Computed values

Within PBEsol+DMFT, strontium nickelate (SrNiO₃) in P6₃mc (-2.25% biaxial strain parallel to (112̄0)) is found to have a largest lasting moment of a d shell in the paramagnet of 0.022 μB and a largest instantaneous moment of a d shell of 1.174 μB.

NbCo₂Ir in Fm3̄m (cell parameters taken from NbCo₂Al) was studied in PBEsol+DMFT, where its largest lasting moment of a d shell in the paramagnet equals 0.872 μB, its largest instantaneous moment of a d shell equals 1.739 μB and its mass enhancement of the quasiparticles equals 2.252.

Within PBEsol+DMFT, La₃TiSb₅ in P6₃/mcm is found to have a largest lasting moment of a d shell in the paramagnet of 0.139 μB, a largest instantaneous moment of a d shell of 1.617 μB and a mass enhancement of the quasiparticles of 1.057.

Within PBEsol+DMFT, Ni₃In in P6₃/mmc (uniaxially strained by -2.4% along [0001]) is found to have a largest lasting moment of a d shell in the paramagnet of 0.174 μB, a largest instantaneous moment of a d shell of 1.002 μB and a mass enhancement of the quasiparticles of 1.839.

NiTi in P31m was studied in PBEsol+DMFT, where its largest lasting moment of a d shell in the paramagnet equals 0.303 μB, its largest instantaneous moment of a d shell equals 1.657 μB and its mass enhancement of the quasiparticles equals 1.320.

Within PBEsol+DMFT, Na2ScTiSe4 in P2/m is found to have a largest lasting moment of a d shell in the paramagnet of 0.910 μB, a largest instantaneous moment of a d shell of 1.518 μB and a mass enhancement of the quasiparticles of 2.754.

Within PBEsol+DMFT, HMnOI in Pmc2₁ is found to have a largest lasting moment of a d shell in the paramagnet of 4.884 μB and a largest instantaneous moment of a d shell of 4.895 μB.

Within PBEsol+DMFT, Co₂Ni₂Cu₃ in Imm2 is found to have a largest lasting moment of a d shell in the paramagnet of 1.307 μB, a largest instantaneous moment of a d shell of 1.723 μB and a mass enhancement of the quasiparticles of 3.423.

Co₂Te in Cmcm was studied in PBEsol+DMFT, where its largest lasting moment of a d shell in the paramagnet equals 0.691 μB, its largest instantaneous moment of a d shell equals 1.589 μB and its mass enhancement of the quasiparticles equals 2.059.

Within PBEsol+DMFT, D03 trimanganese silicide is found to have a largest lasting moment of a d shell in the paramagnet of 2.217 μB and a largest instantaneous moment of a d shell of 2.695 μB.

Within PBEsol+DMFT, VIn₄ in Im3̄m is found to have a largest lasting moment of a d shell in the paramagnet of 1.114 μB, a largest instantaneous moment of a d shell of 2.184 μB and a mass enhancement of the quasiparticles of 1.878.

Ti₂NbCu₆ in P6/mmm (4.5 GPa) was studied in PBEsol+DMFT, where its largest lasting moment of a d shell in the paramagnet equals 0.162 μB, its largest instantaneous moment of a d shell equals 1.749 μB and its mass enhancement of the quasiparticles equals 1.145.